First-principles data

ωB97X-D3(BJ) predicts that gaseous PdF(hfac)⁺ (doublet, cation of: fluoro(hexafluoroacetylacetonato)palladium) has an energy of zero-point vibrations of 1.875 eV.